r²SCAN+rVV10 predicts that a hexagonal La₂Ni₂Te(112̄4) slab [P6̄m2] (spin polarization neglected) has a γ_surf of 1.0 J/m2. r²SCAN+rVV10 gives a triclinic SbSe₃Te(102̄) slab [P1̄] a γ_surf of 0.2 J/m2. r2SCAN gives a tetragonal Ga₂OY₄(112) slab [I4/mmm] a γ_surf of 1.1 J/m2. r2SCAN gives a cubic PdY₄Zn(211) slab [F4̄3m] a γ_surf of 1.2 J/m2. r2SCAN gives a tetragonal FGdSe(001) slab [P4/nmm] a γ_surf of 0.4 J/m2. r2SCAN predicts that the (100) surface of CoAsS [P213] (no spin) has a γ_surf of 1.2 J/m2. r²SCAN+rVV10 gives a tetragonal BeP₂Sn(116) slab [I4̄2d] a γ_surf of 1.2 J/m2. r2SCAN predicts that the (10-12) surface of ScAuSi [P-6m2] has a γ_surf of 1.4 J/m2. r²SCAN+rVV10 gives a rhombohedral AgRhS₂(011̄5) slab [R3̄m] a γ_surf of 0.9 J/m2. r2SCAN predicts that a tetragonal CdMgP₄Si₂(100) slab [I4̄] has a γ_surf of 1.2 J/m2. r²SCAN+rVV10 predicts that the (001) surface of Ba2Sb [I4/mmm] has a γ_surf of 0.5 J/m2. r2SCAN predicts that the (100) surface of Rb2WO4 [Pnma] (remark: perhaps lowered by a distortion) has a γ_surf of 0.3 J/m2.